Compound	Symmetry	Functional	Theoretical band gap in the presence of spin-orbit coupling [eV]
CaIrAl	Pnma	r2SCAN meta-GGA	0.00